Computed values

With G0W0@ωB97X-D3(BJ)//ωB97X-D3(BJ), we obtain for gaseous SF4 (name: sulfur tetrafluoride) (remark: not checked against measurements) a binding energy of occupied level 7 counted down from the HOMO, degenerate levels counted once of 20.3 eV, a binding energy of occupied level 8 counted down from the HOMO, degenerate levels counted once of 20.7 eV, a binding energy of occupied level 9 counted down from the HOMO, degenerate levels counted once of 21.3 eV, a binding energy of occupied level 10 counted down from the HOMO, degenerate levels counted once of 25.7 eV, a binding energy of occupied level 11 counted down from the HOMO, degenerate levels counted once of 37.7 eV and a binding energy of occupied level 12 counted down from the HOMO, degenerate levels counted once of 39.8 eV.

With G0W0@ωB97X-D3(BJ)//ωB97X-D3(BJ), we obtain for gaseous Pd(allyl)H (name: (allyl)hydridopalladium) (remark: not checked against measurements) a binding energy of occupied level 7 counted down from the HOMO, degenerate levels counted once of 14.0 eV, a binding energy of occupied level 8 counted down from the HOMO, degenerate levels counted once of 15.3 eV, a binding energy of occupied level 9 counted down from the HOMO, degenerate levels counted once of 16.9 eV, a binding energy of occupied level 10 counted down from the HOMO, degenerate levels counted once of 19.2 eV, a binding energy of occupied level 11 counted down from the HOMO, degenerate levels counted once of 22.2 eV and a binding energy of occupied level 12 counted down from the HOMO, degenerate levels counted once of 25.7 eV.

Calculations on gaseous RhCp(NH3) (name: ammine(cyclopentadienyl)rhodium) with G0W0@ωB97X-D3(BJ)//ωB97X-D3(BJ) (remark: not checked against measurements) yield a binding energy of occupied level 7 counted down from the HOMO, degenerate levels counted once of 8.5 eV, a binding energy of occupied level 8 counted down from the HOMO, degenerate levels counted once of 9.4 eV, a binding energy of occupied level 9 counted down from the HOMO, degenerate levels counted once of 9.7 eV, a binding energy of occupied level 10 counted down from the HOMO, degenerate levels counted once of 12.2 eV, a binding energy of occupied level 11 counted down from the HOMO, degenerate levels counted once of 12.4 eV and a binding energy of occupied level 12 counted down from the HOMO, degenerate levels counted once of 13.0 eV.

With G0W0@ωB97X-D3(BJ)//ωB97X-D3(BJ), we obtain for gaseous S(OiPr)2 (name: diisopropoxosulfur) a binding energy of occupied level 7 counted down from the HOMO, degenerate levels counted once of 13.4 eV, a binding energy of occupied level 8 counted down from the HOMO, degenerate levels counted once of 13.8 eV, a binding energy of occupied level 9 counted down from the HOMO, degenerate levels counted once of 13.9 eV, a binding energy of occupied level 10 counted down from the HOMO, degenerate levels counted once of 14.0 eV, a binding energy of occupied level 11 counted down from the HOMO, degenerate levels counted once of 15.2 eV and a binding energy of occupied level 12 counted down from the HOMO, degenerate levels counted once of 15.6 eV.

Calculations on gaseous CHBr2 (name: dibromomethyl radical) with G0W0@ωB97X-D3(BJ)//ωB97X-D3(BJ) (remark: not checked against measurements) yield a binding energy of occupied level 7 counted down from the HOMO, degenerate levels counted once of 15.7 eV, a binding energy of occupied level 8 counted down from the HOMO, degenerate levels counted once of 20.0 eV, a binding energy of occupied level 9 counted down from the HOMO, degenerate levels counted once of 20.8 eV, a binding energy of occupied level 10 counted down from the HOMO, degenerate levels counted once of 24.9 eV and a binding energy of occupied level 11 counted down from the HOMO, degenerate levels counted once of 26.8 eV.

With G0W0@ωB97X-D3(BJ)//ωB97X-D3(BJ), we obtain for gaseous Mo(CO)4(PMe3) (name: tetracarbonyl(trimethylphosphine)molybdenum) (remark: not checked against measurements) a binding energy of occupied level 7 counted down from the HOMO, degenerate levels counted once of 14.1 eV, a binding energy of occupied level 8 counted down from the HOMO, degenerate levels counted once of 14.2 eV, a binding energy of occupied level 9 counted down from the HOMO, degenerate levels counted once of 14.4 eV, a binding energy of occupied level 10 counted down from the HOMO, degenerate levels counted once of 14.5 eV, a binding energy of occupied level 11 counted down from the HOMO, degenerate levels counted once of 14.8 eV and a binding energy of occupied level 12 counted down from the HOMO, degenerate levels counted once of 15.1 eV.

With G0W0@ωB97X-D3(BJ)//ωB97X-D3(BJ), we obtain for gaseous Se(OEt) (name: ethoxoselenium) (remark: not checked against measurements) a binding energy of occupied level 7 counted down from the HOMO, degenerate levels counted once of 12.4 eV, a binding energy of occupied level 8 counted down from the HOMO, degenerate levels counted once of 14.0 eV, a binding energy of occupied level 9 counted down from the HOMO, degenerate levels counted once of 14.8 eV, a binding energy of occupied level 10 counted down from the HOMO, degenerate levels counted once of 15.1 eV, a binding energy of occupied level 11 counted down from the HOMO, degenerate levels counted once of 16.1 eV and a binding energy of occupied level 12 counted down from the HOMO, degenerate levels counted once of 16.3 eV.

With G0W0@ωB97X-D3(BJ)//ωB97X-D3(BJ), we obtain for gaseous Ti(NH2)3(NMe2) (name: triamido(dimethylamido)titanium) (remark: not checked against measurements) a binding energy of occupied level 7 counted down from the HOMO, degenerate levels counted once of 13.8 eV, a binding energy of occupied level 8 counted down from the HOMO, degenerate levels counted once of 15.0 eV, a binding energy of occupied level 9 counted down from the HOMO, degenerate levels counted once of 15.3 eV, a binding energy of occupied level 10 counted down from the HOMO, degenerate levels counted once of 15.6 eV, a binding energy of occupied level 11 counted down from the HOMO, degenerate levels counted once of 19.7 eV and a binding energy of occupied level 12 counted down from the HOMO, degenerate levels counted once of 22.7 eV.

Calculations on gaseous Ag(NH3) (name: amminesilver) with G0W0@ωB97X-D3(BJ)//ωB97X-D3(BJ) (remark: not checked against measurements) yield a binding energy of occupied level 7 counted down from the HOMO, degenerate levels counted once of 12.8 eV, a binding energy of occupied level 8 counted down from the HOMO, degenerate levels counted once of 17.5 eV and a binding energy of occupied level 9 counted down from the HOMO, degenerate levels counted once of 28.5 eV.

Calculations on gaseous RuCpMe (name: (cyclopentadienyl)(methyl)ruthenium) with G0W0@ωB97X-D3(BJ)//ωB97X-D3(BJ) (remark: not checked against measurements) yield a binding energy of occupied level 7 counted down from the HOMO, degenerate levels counted once of 13.1 eV, a binding energy of occupied level 8 counted down from the HOMO, degenerate levels counted once of 13.3 eV, a binding energy of occupied level 9 counted down from the HOMO, degenerate levels counted once of 14.3 eV, a binding energy of occupied level 10 counted down from the HOMO, degenerate levels counted once of 17.8 eV, a binding energy of occupied level 11 counted down from the HOMO, degenerate levels counted once of 18.2 eV and a binding energy of occupied level 12 counted down from the HOMO, degenerate levels counted once of 20.7 eV.

Calculations on gaseous CF3CF2CHF2 (name: 1,1,1,2,2,3,3-heptafluoropropane) with G0W0@ωB97X-D3(BJ)//ωB97X-D3(BJ) yield a binding energy of occupied level 7 counted down from the HOMO, degenerate levels counted once of 17.9 eV and a binding energy of occupied level 8 counted down from the HOMO, degenerate levels counted once of 19.7 eV.

Calculations on gaseous MoCl(CO)2 (name: dicarbonylchloromolybdenum) with G0W0@ωB97X-D3(BJ)//ωB97X-D3(BJ) (remark: not checked against measurements; a ground state's spin is unsure) yield a binding energy of occupied level 7 counted down from the HOMO, degenerate levels counted once of 12.4 eV, a binding energy of occupied level 8 counted down from the HOMO, degenerate levels counted once of 15.2 eV, a binding energy of occupied level 9 counted down from the HOMO, degenerate levels counted once of 15.6 eV, a binding energy of occupied level 10 counted down from the HOMO, degenerate levels counted once of 16.0 eV, a binding energy of occupied level 11 counted down from the HOMO, degenerate levels counted once of 16.5 eV and a binding energy of occupied level 12 counted down from the HOMO, degenerate levels counted once of 19.3 eV.

With G0W0@ωB97X-D3(BJ)//ωB97X-D3(BJ), we obtain for gaseous GeH2Br2 (name: dibromogermane) (remark: not checked against measurements) a binding energy of occupied level 7 counted down from the HOMO, degenerate levels counted once of 24.3 eV and a binding energy of occupied level 8 counted down from the HOMO, degenerate levels counted once of 24.9 eV.

With G0W0@ωB97X-D3(BJ)//ωB97X-D3(BJ), we obtain for gaseous GeH2Me (name: dihydrido(methyl)germanium) (remark: not checked against measurements) a binding energy of occupied level 7 counted down from the HOMO, degenerate levels counted once of 17.0 eV, a binding energy of occupied level 8 counted down from the HOMO, degenerate levels counted once of 17.7 eV and a binding energy of occupied level 9 counted down from the HOMO, degenerate levels counted once of 22.8 eV.

With G0W0@ωB97X-D3(BJ)//ωB97X-D3(BJ), we obtain for gaseous RuO2 (name: ruthenium dioxide) (remark: not checked against measurements) a binding energy of occupied level 7 counted down from the HOMO, degenerate levels counted once of 29.4 eV.

With G0W0@ωB97X-D3(BJ)//ωB97X-D3(BJ), we obtain for gaseous Si(O)HMe (name: hydrido(methyl)oxosilicon) (remark: not checked against measurements) a binding energy of occupied level 7 counted down from the HOMO, degenerate levels counted once of 23.7 eV and a binding energy of occupied level 8 counted down from the HOMO, degenerate levels counted once of 28.4 eV.

Calculations on gaseous BMe2(OMe) (name: methoxydimethylborane) with G0W0@ωB97X-D3(BJ)//ωB97X-D3(BJ) yield a binding energy of occupied level 7 counted down from the HOMO, degenerate levels counted once of 14.2 eV, a binding energy of occupied level 8 counted down from the HOMO, degenerate levels counted once of 14.8 eV, a binding energy of occupied level 9 counted down from the HOMO, degenerate levels counted once of 15.9 eV, a binding energy of occupied level 10 counted down from the HOMO, degenerate levels counted once of 16.0 eV and a binding energy of occupied level 11 counted down from the HOMO, degenerate levels counted once of 17.5 eV.

Calculations on gaseous TaCl3(OiPr) (name: trichloro(isopropoxo)tantalum) with G0W0@ωB97X-D3(BJ)//ωB97X-D3(BJ) (remark: not checked against measurements) yield a binding energy of occupied level 7 counted down from the HOMO, degenerate levels counted once of 12.5 eV, a binding energy of occupied level 8 counted down from the HOMO, degenerate levels counted once of 12.9 eV, a binding energy of occupied level 9 counted down from the HOMO, degenerate levels counted once of 13.2 eV, a binding energy of occupied level 10 counted down from the HOMO, degenerate levels counted once of 13.6 eV, a binding energy of occupied level 11 counted down from the HOMO, degenerate levels counted once of 13.8 eV and a binding energy of occupied level 12 counted down from the HOMO, degenerate levels counted once of 13.9 eV.

Calculations on gaseous Ru(CO)4(NMe3) (name: tetracarbonyl(trimethylamine)ruthenium) with G0W0@ωB97X-D3(BJ)//ωB97X-D3(BJ) (remark: not checked against measurements) yield a binding energy of occupied level 7 counted down from the HOMO, degenerate levels counted once of 14.7 eV, a binding energy of occupied level 8 counted down from the HOMO, degenerate levels counted once of 15.1 eV, a binding energy of occupied level 9 counted down from the HOMO, degenerate levels counted once of 15.2 eV, a binding energy of occupied level 10 counted down from the HOMO, degenerate levels counted once of 15.6 eV, a binding energy of occupied level 11 counted down from the HOMO, degenerate levels counted once of 17.0 eV and a binding energy of occupied level 12 counted down from the HOMO, degenerate levels counted once of 17.4 eV.

With G0W0@ωB97X-D3(BJ)//ωB97X-D3(BJ), we obtain for gaseous Ti(NEtMe) (name: (ethylmethylamido)titanium) (remark: not checked against measurements; a ground state's spin is unsure) a binding energy of occupied level 7 counted down from the HOMO, degenerate levels counted once of 12.6 eV, a binding energy of occupied level 8 counted down from the HOMO, degenerate levels counted once of 13.4 eV, a binding energy of occupied level 9 counted down from the HOMO, degenerate levels counted once of 14.3 eV, a binding energy of occupied level 10 counted down from the HOMO, degenerate levels counted once of 14.9 eV, a binding energy of occupied level 11 counted down from the HOMO, degenerate levels counted once of 15.3 eV and a binding energy of occupied level 12 counted down from the HOMO, degenerate levels counted once of 15.7 eV.

With G0W0@ωB97X-D3(BJ)//ωB97X-D3(BJ), we obtain for gaseous GeI3 (name: triiodogermyl radical) (remark: not checked against measurements) a binding energy of occupied level 7 counted down from the HOMO, degenerate levels counted once of 11.4 eV, a binding energy of occupied level 8 counted down from the HOMO, degenerate levels counted once of 11.9 eV, a binding energy of occupied level 9 counted down from the HOMO, degenerate levels counted once of 12.3 eV, a binding energy of occupied level 10 counted down from the HOMO, degenerate levels counted once of 16.1 eV, a binding energy of occupied level 11 counted down from the HOMO, degenerate levels counted once of 16.6 eV and a binding energy of occupied level 12 counted down from the HOMO, degenerate levels counted once of 21.3 eV.

With G0W0@ωB97X-D3(BJ)//ωB97X-D3(BJ), we obtain for gaseous ZrCl2 (name: zirconium dichloride) (remark: not checked against measurements) a binding energy of occupied level 7 counted down from the HOMO, degenerate levels counted once of 24.3 eV, a binding energy of occupied level 8 counted down from the HOMO, degenerate levels counted once of 37.2 eV and a binding energy of occupied level 9 counted down from the HOMO, degenerate levels counted once of 38.3 eV.

Calculations on gaseous SiF3(NEtMe) (name: (ethylmethylamino)trifluorosilane) with G0W0@ωB97X-D3(BJ)//ωB97X-D3(BJ) yield a binding energy of occupied level 7 counted down from the HOMO, degenerate levels counted once of 15.3 eV, a binding energy of occupied level 8 counted down from the HOMO, degenerate levels counted once of 15.6 eV, a binding energy of occupied level 9 counted down from the HOMO, degenerate levels counted once of 15.9 eV, a binding energy of occupied level 10 counted down from the HOMO, degenerate levels counted once of 16.5 eV, a binding energy of occupied level 11 counted down from the HOMO, degenerate levels counted once of 16.6 eV and a binding energy of occupied level 12 counted down from the HOMO, degenerate levels counted once of 17.8 eV.

Calculations on gaseous RhCl2(NH2) (name: amidodichlororhodium) with G0W0@ωB97X-D3(BJ)//ωB97X-D3(BJ) (remark: not checked against measurements; a ground state's spin is unsure) yield a binding energy of occupied level 7 counted down from the HOMO, degenerate levels counted once of 12.0 eV, a binding energy of occupied level 8 counted down from the HOMO, degenerate levels counted once of 12.4 eV, a binding energy of occupied level 9 counted down from the HOMO, degenerate levels counted once of 13.7 eV, a binding energy of occupied level 10 counted down from the HOMO, degenerate levels counted once of 14.2 eV, a binding energy of occupied level 11 counted down from the HOMO, degenerate levels counted once of 16.4 eV and a binding energy of occupied level 12 counted down from the HOMO, degenerate levels counted once of 18.7 eV.